Within HISS, NiRhCo8Pt [Cm] (remark: doubtful: it includes the strain energy of another functional's geometry) is found to have a ΔH_mix relative to Rh₂Co₈Pt (C2/m) and Ni₂Co₈Pt (C2/m) of 1.029 meV per atom.